DFT results

With optB88-vdW//r²SCAN+rVV10, we obtain for the reaction MoCl5 → MoCl4* + Cl* at a full inhibitor layer of aniline (bound by aniline → C6H6N* + H*; 2.7 per nm²) on clean NiSi(010) (Pnma setting, b the shortest axis) (1.13 nm² cell) (remark: not checked against measurements; an unconfirmed saddle; the slab has a lower form) a transition-state level, with the zero of energy at the separated reactants of -1.99 eV and a ΔE‡ (from the adsorbed state) of 0.32 eV.
With r²SCAN+rVV10, we obtain for the reaction Mo(CO)6 → Mo(CO)5* + CO at a full inhibitor layer of methanesulfonic acid (bound by MeSO3H + OH* → CH3SO3* + H2O; 3.4 per nm²) on a-SiO2 with a surface OH coverage of 4.1 per nm² (1.45 nm² cell) (remark: not checked against measurements; one patch of a glass that a learned potential made; the slab has a lower form) a transition-state level, with the zero of energy at the separated reactants of 1.40 eV, a ΔE‡ (from the adsorbed state) of 2.02 eV, a transition-state energy difference between the inhibited and uninhibited surfaces (inhibited − uninhibited, each at its best site) of 1.03 eV, a reaction energy with the products still adsorbed, referenced to the separated reactants of 1.16 eV and an overall reaction energy, separated reactants to separated products of 1.33 eV.
Calculations on the reaction [C6H6N]* + TiCl4 → Cl* + [C6H6N]TiCl3 at a full inhibitor layer of aniline (bound by aniline + OH* → C6H6N* + H2O; 2.7 per nm²), less one molecule per cell, on a-TiO2 with a surface OH coverage of 4.1 per nm² (1.46 nm² cell) with HSE06-D3(BJ)//r²SCAN+rVV10 (remark: not checked against measurements; from a constrained structure, not a true saddle; one patch of a glass that a learned potential made; the products lie above the transition state) yield a transition-state level, with the zero of energy at the separated reactants of -0.97 eV.
With r²SCAN+rVV10, we obtain for the reaction [C2F3O2]* + HfCl4 → Cl* + [C2F3O2]HfCl3* at a full inhibitor layer of CF3COOH (bound by CF3COOH → C2O2F3* + ½ H2; 6.3 per nm²), less one molecule per cell, on bare ruthenium(0001) (1.57 nm² cell) (remark: not checked against measurements; the top may be a constrained point on the way into the layer) a transition-state level, with the zero of energy at the separated reactants of 0.83 eV.
Calculations on the reaction Si2Cl6 → Si(SiCl3)Cl2* + Cl* at a full inhibitor layer of butanethiol (bound by BuSH → C4H9S* + ½ H2; 6.1 per nm²) on bare copper(111) (1.48 nm² cell) with optB88-vdW//r²SCAN+rVV10 (remark: not checked against measurements; a surface atom is drawn up, over an unknown barrier; from a constrained structure, not a true saddle; its electronic state is in doubt) yield a transition-state level, with the zero of energy at the separated reactants of 1.66 eV, a ΔE‡ (from the adsorbed state) of 2.22 eV and a transition-state energy difference between the inhibited and uninhibited surfaces (inhibited − uninhibited, each at its best site) of 1.53 eV.
Calculations on the reaction Si-OH + NH3 → Si-NH2 + H2O of one molecule with one Si-OH bond in a-SiO2 (1 OH per 6 Si, Si36O75H6 supercell) (lowest found in a search over such bonds) with rev-vdW-DF2 on r²SCAN+rVV10 geometries (remark: barely checked against measurements; the glass is a bond-switching model; probably about 0.2 eV too low, to judge by coupled cluster on molecules) yield an E_TS (vs. free gas + empty glass) of 0.84 eV.
With optB88-vdW//r²SCAN+rVV10, we obtain for the reaction O-H* + MoCl5 → O-MoCl4* + HCl at a full inhibitor layer of ethanethiol (bound by EtSH + OH* → C2H5S* + H2O; 4.5 per nm²) on amorphous Al2O3 with 7.2 OH per nm² (1.11 nm² cell) (remark: not checked against measurements; an unconfirmed saddle; one patch of a glass that a learned potential made; the slab has a lower form) a transition-state level, with the zero of energy at the separated reactants of 0.93 eV, a ΔE‡ (from the adsorbed state) of 2.20 eV and a transition-state energy difference between the inhibited and uninhibited surfaces (inhibited − uninhibited, each at its best site) of 2.16 eV.
With r²SCAN on r²SCAN+rVV10 geometries, we obtain for the reaction Si-CH3 + NH3 → Si-NH2 + CH4 of one molecule with one Si-CH3 bond in a-SiCN:H (39 at.% H, Si36N22C28H54) (at one 1.87 Å bond picked for a low transition state, with the attacked Si bonded to 2 N and 2 C, and the leaving C to 3 H and 1 Si at angles of 109°, 110° and 114° to the bond) (remark: barely checked against measurements; the glass is a bond-switching model; probably about 0.2 eV too low, to judge by coupled cluster on molecules) an E_TS (vs. free gas + empty glass) of 1.77 eV and a reaction barrier measured from the molecule's most stable state beside the bond of 1.84 eV.
Calculations on the reaction O-[C4H12NSi]* + Hf(NEtMe)4 → O-Hf(NEtMe)3* + [C4H12NSi]NEtMe (Hf(NEtMe)4 = tetrakis(ethylmethylamido)hafnium) at a full inhibitor layer of bis(dimethylamino)dimethylsilane (bound by SiMe2(NMe2)2 + H* → SiC4H12N* + C2H7N; 1.7 per nm²), less one molecule per cell, on amorphous HfO2 with 6.7 OH per nm² (1.19 nm² cell) with r²SCAN+rVV10 (remark: not checked against measurements; from a constrained structure, not a true saddle; one patch of a glass that a learned potential made) yield a transition-state level, with the zero of energy at the separated reactants of -0.20 eV.
With r²SCAN+rVV10, we obtain for the reaction Si-H + H2O → Si-OH + H2 of one molecule with one Si-H bond in hydrogenated amorphous silicon, with 10% H (modelled as H12Si108) (at one 1.5 Å bond picked for a low product, with the attacked Si bonded to 1 H and 3 Si, and the leaving H to 1 Si) (remark: barely checked against measurements; a learned potential made the glass; some cells of the glass have a lower form; probably about 0.2 eV too low, to judge by coupled cluster on molecules) an E_TS (vs. free gas + empty glass) of 1.22 eV.
With HSE06-D3(BJ)//r²SCAN+rVV10, we obtain for the reaction [C4H7O2]* + Ru(tmm)(CO)3 → [C4H7O2]Ru(tmm)(CO)2* + CO (Ru(tmm)(CO)3 = tricarbonyl(trimethylenemethane)ruthenium) at a full inhibitor layer of butanoic acid (bound by nPrCOOH + NH2* → C4H7O2* + NH3; 4.3 per nm²) on a-Si3N4 with 4.3 NH2/nm² and 4.3 NH/nm² (1.16 nm² cell) (remark: not checked against measurements; its edge-sharing tetrahedra may be unusually reactive; one patch of a glass that a learned potential made; the slab has a lower form) a transition-state level, with the zero of energy at the separated reactants of 1.82 eV, a ΔE‡ (from the adsorbed state) of 2.45 eV, a reaction energy with the products still adsorbed, referenced to the separated reactants of 1.74 eV and an overall reaction energy, separated reactants to separated products of 1.53 eV.
Calculations on the reaction O-H* + Ru(tmm)(CO)3 → O-Ru(CO)3(tmm·H)* (Ru(tmm)(CO)3 = tricarbonyl(trimethylenemethane)ruthenium) at a full inhibitor layer of butylphosphonic acid (bound by BuPO3H2 + OH* → PC4H10O3* + H2O; 1.4 per nm²), less one molecule per cell, on amorphous WO3 with 4.1 OH/nm² (model of the native oxide on W) (1.46 nm² cell) with HSE06-D3(BJ)//r²SCAN+rVV10 (remark: not checked against measurements; from a constrained structure, not a true saddle; one patch of a glass that a learned potential made) yield a transition-state level, with the zero of energy at the separated reactants of -0.06 eV, a ΔE‡ (from the adsorbed state) of 0.80 eV and a transition-state energy difference between the inhibited and uninhibited surfaces (inhibited − uninhibited, each at its best site) of -0.24 eV.
Calculations on the reaction Si-O + HBr → Si-Br + H-O of one molecule with one Si-O bond in Si27C18O45H54 model of organosilicate glass (SiCOH) with a methyl-to-silicon ratio of 2:3 (at one 1.62 Å bond picked as typical, with the attacked Si bonded to 4 O, and the leaving O to 2 Si at an angle of 139° to the bond) with PBE0-D3(BJ) on r²SCAN+rVV10 geometries (remark: barely checked against measurements; the glass is a bond-switching model; probably about 0.2 eV too low, to judge by coupled cluster on molecules) yield an E_TS (vs. free gas + empty glass) of 1.19 eV and a reaction barrier measured from the molecule's most stable state beside the bond of 1.60 eV.
With optB88-vdW//r²SCAN+rVV10, we obtain for the reaction O-H* + HfCl4 → O-HfCl3* + HCl at a full inhibitor layer of butanethiol (bound by BuSH + OH* → C4H9S* + H2O; 3.1 per nm²), less one molecule per cell, on amorphous Ta2O5 with 4.7 OH per nm² (1.27 nm² cell) (remark: not checked against measurements; an unconfirmed saddle; one patch of a glass that a learned potential made; the slab has a lower form) a transition-state level, with the zero of energy at the separated reactants of -1.10 eV, a ΔE‡ (from the adsorbed state) of 0.74 eV and a transition-state energy difference between the inhibited and uninhibited surfaces (inhibited − uninhibited, each at its best site) of 0.24 eV.
Calculations on the reaction Si-O + HF → Si-F + H-O of one molecule with one Si-O bond in amorphous Hf2Si2O5N2 (mean over 2 typical bonds) with PBE0-D3(BJ) on r²SCAN+rVV10 geometries (remark: barely checked against measurements; a learned potential made the glass; probably about 0.2 eV too low, to judge by coupled cluster on molecules; the search is unsure in glasses with a metal; many such bonds gave no path; the molecule may have easier ways to react; at some sites the attacked bond doesn't fully break; at some sites a higher saddle may lie on the way) yield an E_TS (vs. free gas + empty glass) of 0.81 eV.
With r²SCAN+rVV10, we obtain for the reaction Si-Si + HF → Si-F + H-Si of one molecule with one Si-Si bond in Si40O70 model of amorphous SiOₓ with x = 1.75 (at one 2.32 Å bond picked as typical, with the attacked Si bonded to 3 O and 1 Si, and the leaving Si to 2 O and 2 Si at angles of 106°, 106° and 117° to the bond) (remark: barely checked against measurements; the glass is a bond-switching model; other bonds change too; probably about 0.2 eV too low, to judge by coupled cluster on molecules) an E_TS (vs. free gas + empty glass) of 1.77 eV and a reaction barrier measured from the molecule's most stable state beside the bond of 1.86 eV.
Calculations on the reaction MoO2Cl2 → MoO2Cl* + Cl* at a full inhibitor layer of 1,3-dimethylimidazol-2-ylidene (bound by IMe → C5H7N2* + ½ H2; 2.6 per nm²), less one molecule per cell, on bare molybdenum(110) (1.54 nm² cell) with optB88-vdW//r²SCAN+rVV10 (remark: not checked against measurements; a structure isn't fully relaxed; from a constrained structure, not a true saddle; its electronic state is in doubt) yield a transition-state level, with the zero of energy at the separated reactants of -3.96 eV and a ΔE‡ (from the adsorbed state) of 0.81 eV.
With optB88-vdW//r²SCAN+rVV10, we obtain for the reaction O-H* + Ru(dmbd)(CO)3 → O-Ru(CO)3(dmbd·H)* (Ru(dmbd)(CO)3 = tricarbonyl(2,3-dimethylbutadiene)ruthenium) on a-MoO3 surface (4.1 OH nm⁻²) representing the native oxide of molybdenum (1.46 nm² cell) (remark: r2SCAN+rVV10 missed its lab check on barriers; a lower path may exist; a structure isn't fully relaxed; one patch of a glass that a learned potential made; the path was followed in a higher electronic state) a transition-state level, with the zero of energy at the separated reactants of -0.29 eV.
Calculations on the reaction Si-C + H2 → Si-H + H-C of one molecule with one Si-C bond in non-crystalline SiC hydrogenated to 42 at.% H (cell formula Si40C44H60) (at one 2.1 Å bond picked for a low product, with the attacked Si bonded to 4 C, and the leaving C to 4 Si at angles of 98°, 109° and 128° to the bond) with r²SCAN+rVV10 (remark: barely checked against measurements; the glass is a bond-switching model; other bonds change too; probably about 0.2 eV too low, to judge by coupled cluster on molecules) yield an E_TS (vs. free gas + empty glass) of 2.00 eV and a reaction barrier measured from the molecule's most stable state beside the bond of 1.08 eV.
Calculations on the reaction [C2H3O2]* + Ru(tmm)(CO)3 → [C2H3O2]Ru(tmm)(CO)2* + CO (Ru(tmm)(CO)3 = tricarbonyl(trimethylenemethane)ruthenium) at a full inhibitor layer of acetic acid (bound by AcOH → C2H3O2* + ½ H2; 7.4 per nm²) on bare tungsten(110) (1.48 nm² cell) with rev-vdW-DF2//r²SCAN+rVV10 (remark: not checked against measurements; an unconfirmed saddle) yield a transition-state level, with the zero of energy at the separated reactants of 1.53 eV and a ΔE‡ (from the adsorbed state) of 1.83 eV.
Calculations on the reaction RuO4 → RuO3* + O* (dissociative adsorption) on clean (111) surface of Pt (1.07 nm² cell) with r²SCAN+rVV10 (remark: this method missed its lab check on barriers; its electronic state is in doubt) yield a ΔE‡ measured from the infinitely separated reactants of -1.75 eV and an activation energy for the back reaction of 0.64 eV.
Calculations on the reaction Si-O + HCl → Si-Cl + H-O of one molecule with one Si-O bond in 7 at.% F-doped silica glass (SiOF) modeled as Si36F8O68 (at one 1.63 Å bond picked for a low transition state, with the attacked Si bonded to 4 O, and the leaving O to 2 Si at an angle of 132° to the bond) with r²SCAN on r²SCAN+rVV10 geometries (remark: barely checked against measurements; the glass is a bond-switching model; probably about 0.2 eV too low, to judge by coupled cluster on molecules; the highest of 2 saddles) yield an E_TS (vs. free gas + empty glass) of 1.11 eV and a reaction barrier measured from the molecule's most stable state beside the bond of 1.33 eV.
With r²SCAN+rVV10, we obtain for the reaction [C4H9O3P]H* + Hf(NMe2)4 → [C4H9O3P]Hf(NMe2)3* + HNMe2 (Hf(NMe2)4 = tetrakis(dimethylamido)hafnium) at a full inhibitor layer of butylphosphonic acid (bound by BuPO3H2 → PC4H10O3* + ½ H2; 5.6 per nm²) on bare TiN(100) (1.78 nm² cell) (remark: not checked against measurements; from a constrained structure, not a true saddle) a transition-state level, with the zero of energy at the separated reactants of 5.96 eV.
Calculations on the ligand transfer F* + NbCl5 → Cl* + NbFCl4, which hands Cl to a top Zn atom (originally bonded to 4 F and 1 O) on fluorinated ZnO(10-10) in the wurtzite structure, 11.9×10¹⁴ F/cm² (1.34 nm² cell) with ωB97M-V//r²SCAN+rVV10 (remark: r2SCAN+rVV10 missed its lab check on barriers; a higher saddle may lie on the way; a lower path may exist; much of the barrier may be the way back from a partly reacted state; the surface is metastable, as it has a lower form) yield a relative energy of the transition state, with the separated reactants as zero of -1.47 eV, an energy barrier of the back reaction from the adsorbed products of 0.51 eV and an overall activation energy with desorption included, taken as the largest climb from any state to a later one of 1.17 eV.
Calculations on the reaction O-H* + Ru(EtCp)2 → O-Ru(EtCp)* + EtCpH (Ru(EtCp)2 = bis(ethylcyclopentadienyl)ruthenium) at a full inhibitor layer of trimethoxy(propyl)silane (bound by Si(nPr)(OMe)3 + H* → SiC5H13O2* + CH4O; 2.3 per nm²) on monoclinic ZrO2(-111), hydroxylated (4.5 bridging OH per nm²) (1.33 nm² cell) with HSE06-D3(BJ)//r²SCAN+rVV10 (remark: not checked against measurements; from a constrained structure, not a true saddle) yield a transition-state level, with the zero of energy at the separated reactants of 4.05 eV, a ΔE‡ (from the adsorbed state) of 4.83 eV and a transition-state energy difference between the inhibited and uninhibited surfaces (inhibited − uninhibited, each at its best site) of 3.27 eV.
With PBE0-D3(BJ) on r²SCAN+rVV10 geometries, we obtain for the reaction Ga-O + H2O → Ga-OH + H-O of one molecule with one Ga-O bond in amorphous Ga2O3 (at one 1.89 Å bond picked for a low transition state, with the attacked Ga bonded to 5 O, and the leaving O to 3 Ga at angles of 103° and 118° to the bond) (remark: barely checked against measurements; a learned potential made the glass; probably about 0.2 eV too low, to judge by coupled cluster on molecules; the search is unsure in glasses with a metal) an E_TS (vs. free gas + empty glass) of -0.57 eV.
Calculations on the etch step (*Si)GeCl3 + H(g) → *Si• + GeHCl3(g) (H• breaking the last Ge-Si back bond, from the Ge side) on Si(111), with one H on each top Si atom (1.15 nm² cell) with HSE06-D3(BJ)//r²SCAN+rVV10 with a ωB97M-V cluster correction (remark: r2SCAN+rVV10 missed its lab check on barriers; semilocal DFT tends to lower or remove radicals' barriers; the saddle covers only a later part of the step) yield a relative energy of the transition state, with the separated reactants as zero of 0.08 eV.
With r²SCAN+rVV10, we obtain for the reaction O-H* + MoOCl4 → O-MoOCl3* + HCl on amorphous RuO2 film on Ru(0001) bearing 3.8 OH/nm² (model of the native oxide on Ru) (1.57 nm² cell) (remark: this method missed its lab check on barriers; its electronic state is in doubt; one patch of a glass that a learned potential made; other bonds change too) a transition-state level, with the zero of energy at the separated reactants of -1.70 eV.
Calculations on the reaction O-[C4H12NSi]* + MoCl5 → O-MoCl4* + [C4H12NSi]Cl at a full inhibitor layer of bis(dimethylamino)dimethylsilane (bound by SiMe2(NMe2)2 + H* → SiC4H12N* + C2H7N; 1.4 per nm²) on Cu2O(100) with 5.6 bridging OH per 100 Å² (model for the native oxide on copper) (1.43 nm² cell) with rev-vdW-DF2//r²SCAN+rVV10 (remark: not checked against measurements) yield a transition-state level, with the zero of energy at the separated reactants of 0.39 eV, a ΔE‡ (from the adsorbed state) of 1.90 eV, a reaction energy with the products still adsorbed, referenced to the separated reactants of -0.94 eV and an overall reaction energy, separated reactants to separated products of -1.22 eV.